[LDA] titanium-doped HfO₂ in the polar Pca2_1 phase, Ti on 12.5% of cation sites, coherent with the (111) plane of the polar phase at -2% biaxial strain, in its own most stable orientation, one SQS supercell (Hf₂₈Ti₄O₆₄) (remark: not checked against measurements): minimum pseudocubic lattice parameter = 4.901 Å, intermediate-length cell edge in the pseudocubic setting = 4.934 Å, longest pseudocubic lattice constant = 5.110 Å
[LDA] antipolar orthorhombic (Pbca) ZrO2 with Sn on 6.25% of the cation sites, clamped to the polar phase's (001) plane at 0% biaxial strain, in its own lowest orientation, one quasi-random Zr30Sn2O64 cell (remark: not checked against measurements): minimum pseudocubic lattice parameter = 4.988 Å, intermediate-length cell edge in the pseudocubic setting = 5.014 Å, longest pseudocubic lattice constant = 5.217 Å
[LDA] Nd-substituted polar orthorhombic HfO₂ with Nd on 6.25% of cation sites and 1.56% of the O sites vacant to compensate it, coherent with the (111) plane of the polar phase at 0% biaxial strain, in its own most stable orientation, one SQS supercell (Hf₃₀Nd₂O₆₃) (remark: not checked against measurements): minimum pseudocubic lattice parameter = 5.002 Å, intermediate-length cell edge in the pseudocubic setting = 5.041 Å, longest pseudocubic lattice constant = 5.201 Å
[r²SCAN] antipolar orthorhombic (Pbca) ZrO2 with Y on 12.5% of the cation sites and compensating vacancies on 3.12% of the O sites, clamped to the polar phase's (111) plane at 0% biaxial strain, in its own lowest orientation, one quasi-random Zr28Y4O62 cell (remark: not checked against measurements): minimum pseudocubic lattice parameter = 5.098 Å, intermediate-length cell edge in the pseudocubic setting = 5.166 Å, longest pseudocubic lattice constant = 5.268 Å
[GGA-PBEsol] antipolar Pbca phase of ZrO₂ with Ge and Ce substituted on 3.12% and 3.12% of the cation sites, respectively, relaxed lattice parameters and positions (zero stress), one Zr₃₀GeCeO₆₄ SQS, no configurational averaging (remark: not checked against measurements): minimum pseudocubic lattice parameter = 5.032 Å, intermediate-length cell edge in the pseudocubic setting = 5.077 Å, longest pseudocubic lattice constant = 5.244 Å
[GGA-PBEsol] Zn-substituted polar orthorhombic Hf₀.₅Zr₀.₅O₂ with Zn on 3.12% of cation sites and 1.56% of the O sites vacant to compensate it, coherent with the (001) plane of the polar phase at -2% biaxial strain, in its own most stable orientation, one SQS supercell (Zr₁₆Hf₁₅ZnO₆₃) (remark: not checked against measurements): minimum pseudocubic lattice parameter = 4.932 Å, intermediate-length cell edge in the pseudocubic setting = 5.131 Å, longest pseudocubic lattice constant = 5.258 Å
[r²SCAN] antipolar orthorhombic (Pbca) HfO2 with Mg on 6.25% of the cation sites and Nb on 12.5% of the cation sites, stress-free, one quasi-random Hf26Nb4Mg2O64 cell (remark: not checked against measurements): minimum pseudocubic lattice parameter = 4.982 Å, intermediate-length cell edge in the pseudocubic setting = 5.047 Å, longest pseudocubic lattice constant = 5.208 Å
[r2SCAN+rVV10] antipolar orthorhombic (Pbca) ZrO2 with Ga on 6.25% of the cation sites and compensating vacancies on 1.56% of the O sites, clamped to the polar phase's (001) plane at 0% biaxial strain, in its own lowest orientation, one quasi-random Zr30Ga2O63 cell (remark: not checked against measurements): minimum pseudocubic lattice parameter = 5.025 Å, intermediate-length cell edge in the pseudocubic setting = 5.051 Å, longest pseudocubic lattice constant = 5.261 Å
[GGA-PBEsol] Hf₀.₅Zr₀.₅O₂ in the orthorhombic Pbcn structure with 6.25% Ba and 6.25% W substitution on the cation sublattice, relaxed lattice parameters and positions (zero stress), one Hf₁₄Zr₁₄Ba₂W₂O₆₄ SQS, no configurational averaging (remark: not checked against measurements): minimum pseudocubic lattice parameter = 5.008 Å, intermediate-length cell edge in the pseudocubic setting = 5.164 Å, longest pseudocubic lattice constant = 5.638 Å
[r²SCAN] antipolar Pbca-HfO₂ with 6.25% of the host cations replaced by scandium and 1.56% of the oxygen sites left vacant to compensate, coherent with the (111) plane of the polar phase at 0% biaxial strain, in its own most stable orientation, one SQS supercell (Hf₃₀Sc₂O₆₃) (remark: not checked against measurements): minimum pseudocubic lattice parameter = 5.017 Å, intermediate-length cell edge in the pseudocubic setting = 5.070 Å, longest pseudocubic lattice constant = 5.239 Å
[LDA] polar orthorhombic (Pca21) Hf0.5Zr0.5O2 with Ba on 3.12% of the cation sites and compensating vacancies on 1.56% of the O sites, clamped to the polar phase's (111) plane at -2% biaxial strain, in its own lowest orientation, one quasi-random Zr16Hf15BaO63 cell (remark: not checked against measurements): minimum pseudocubic lattice parameter = 4.965 Å, intermediate-length cell edge in the pseudocubic setting = 5.000 Å, longest pseudocubic lattice constant = 5.172 Å
[r2SCAN+rVV10] antipolar o-ZrO₂ (Pbca) with 3.12% anion-site C doping compensated by V_O on 3.12% of O sites, no external stress, supercell composition Zr₃₂C₂O₆₀ (remark: not checked against measurements): minimum pseudocubic lattice parameter = 5.065 Å, intermediate-length cell edge in the pseudocubic setting = 5.110 Å, longest pseudocubic lattice constant = 5.237 Å
[r2SCAN+rVV10] antipolar o-ZrO₂ (Pbca) doped with 3.12 cat.% Y and with Cl on 1.56% of the anion sites, relaxed lattice parameters and positions (zero stress), one Zr₃₁YO₆₃Cl SQS, no configurational averaging (remark: not checked against measurements): minimum pseudocubic lattice parameter = 5.060 Å, intermediate-length cell edge in the pseudocubic setting = 5.106 Å, longest pseudocubic lattice constant = 5.281 Å
[r2SCAN+rVV10] m-phase HfO₂ (P21/c) containing strontium at 3.12% and tungsten at 3.12% of all cations, relaxed lattice parameters and positions (zero stress), one Hf₃₀SrWO₆₄ SQS, no configurational averaging (remark: not checked against measurements): minimum pseudocubic lattice parameter = 5.103 Å, intermediate-length cell edge in the pseudocubic setting = 5.197 Å, longest pseudocubic lattice constant = 5.255 Å
[GGA-PBEsol] non-polar orthorhombic (Pbcn) HfO2 with C on 1.56% of the anion sites and compensating vacancies on 1.56% of the O sites, no external stress, supercell composition Hf₃₂CO₆₂ (remark: not checked against measurements): minimum pseudocubic lattice parameter = 4.965 Å, intermediate-length cell edge in the pseudocubic setting = 5.161 Å, longest pseudocubic lattice constant = 5.621 Å
[HSE] Ho-doped monoclinic Hf₀.₅Zr₀.₅O₂ (P21/c) with Ho on 12.5% of cation sites and charge-compensating vacancies on 3.12% of O sites, relaxed lattice parameters and positions (zero stress), one Hf₁₄Zr₁₄Ho₄O₆₂ SQS, no configurational averaging (remark: not checked against measurements): minimum pseudocubic lattice parameter = 5.182 Å, intermediate-length cell edge in the pseudocubic setting = 5.212 Å, longest pseudocubic lattice constant = 5.336 Å
[LDA] tetragonal P42/nmc HfO₂ with Ba and Ta substituting 6.25% and 12.5% of the cations, respectively, relaxed lattice parameters and positions (zero stress), one Hf₂₆Ta₄Ba₂O₆₄ SQS, no configurational averaging (remark: not checked against measurements; the tetragonal cell is distorted, and is tetragonal only on average; the atoms moved further after the cell was relaxed, which leaves some stress): minimum pseudocubic lattice parameter = 5.056 Å, intermediate-length cell edge in the pseudocubic setting = 5.094 Å, longest pseudocubic lattice constant = 5.143 Å
[LDA] antipolar Pbca phase of ZrO₂ with Al and W substituted on 6.25% and 3.12% of the cation sites, respectively, relaxed lattice parameters and positions (zero stress), one Zr₂₉Al₂WO₆₄ SQS, no configurational averaging (remark: not checked against measurements): minimum pseudocubic lattice parameter = 4.957 Å, intermediate-length cell edge in the pseudocubic setting = 5.010 Å, longest pseudocubic lattice constant = 5.180 Å
[LDA] tetragonal P42/nmc ZrO₂ with Ba and Mo substituting 3.12% and 3.12% of the cations, respectively, relaxed lattice parameters and positions (zero stress), one Zr₃₀BaMoO₆₄ SQS, no configurational averaging (remark: not checked against measurements): minimum pseudocubic lattice parameter = 5.056 Å, intermediate-length cell edge in the pseudocubic setting = 5.074 Å, longest pseudocubic lattice constant = 5.142 Å
[LDA] antipolar Pbca-Hf₀.₅Zr₀.₅O₂ with 12.5% of the host cations replaced by gadolinium and 3.12% of the oxygen sites left vacant to compensate, coherent with the (001) plane of the polar phase at 0% biaxial strain, in its own most stable orientation, one SQS supercell (Hf₁₄Zr₁₄Gd₄O₆₂) (remark: not checked against measurements): minimum pseudocubic lattice parameter = 5.044 Å, intermediate-length cell edge in the pseudocubic setting = 5.081 Å, longest pseudocubic lattice constant = 5.206 Å
[r2SCAN+rVV10] (La, H)-codoped Pbcn HfO₂ with 6.25% of the cations replaced by La and 3.12% of the anions by H, relaxed lattice parameters and positions (zero stress), one Hf₃₀La₂O₆₂H₂ SQS, no configurational averaging (remark: not checked against measurements): minimum pseudocubic lattice parameter = 4.957 Å, intermediate-length cell edge in the pseudocubic setting = 5.214 Å, longest pseudocubic lattice constant = 5.696 Å
[r²SCAN] (La, F)-codoped Pbcn Hf₀.₅Zr₀.₅O₂ with 3.12% of the cations replaced by La and 1.56% of the anions by F, relaxed lattice parameters and positions (zero stress), one Zr₁₆Hf₁₅LaO₆₃F SQS, no configurational averaging (remark: not checked against measurements): minimum pseudocubic lattice parameter = 4.977 Å, intermediate-length cell edge in the pseudocubic setting = 5.241 Å, longest pseudocubic lattice constant = 5.741 Å
[GGA-PBEsol] antipolar o-HfO₂ (Pbca) containing 6.25% Al and 6.25% Gd on a cation basis plus compensating V_O on 3.12% of the O sublattice, relaxed lattice parameters and positions (zero stress), one Hf₂₈Al₂Gd₂O₆₂ SQS, no configurational averaging (remark: not checked against measurements): minimum pseudocubic lattice parameter = 5.019 Å, intermediate-length cell edge in the pseudocubic setting = 5.055 Å, longest pseudocubic lattice constant = 5.196 Å
[GGA-PBEsol] Al-substituted polar orthorhombic Hf₀.₅Zr₀.₅O₂ with Al on 12.5% of cation sites and 3.12% of the O sites vacant to compensate it, coherent with the (001) plane of the polar phase at 0% biaxial strain, in its own most stable orientation, one SQS supercell (Hf₁₄Zr₁₄Al₄O₆₂) (remark: not checked against measurements; the best-oriented polar phase is strongly distorted): minimum pseudocubic lattice parameter = 4.995 Å, intermediate-length cell edge in the pseudocubic setting = 5.027 Å, longest pseudocubic lattice constant = 5.218 Å
[r2SCAN+rVV10] antipolar o-Hf₀.₅Zr₀.₅O₂ (Pbca) with 3.12% anion-site C doping compensated by V_O on 3.12% of O sites, relaxed lattice parameters and positions (zero stress), one Hf₁₆Zr₁₆C₂O₆₀ SQS, no configurational averaging (remark: not checked against measurements): minimum pseudocubic lattice parameter = 5.044 Å, intermediate-length cell edge in the pseudocubic setting = 5.090 Å, longest pseudocubic lattice constant = 5.218 Å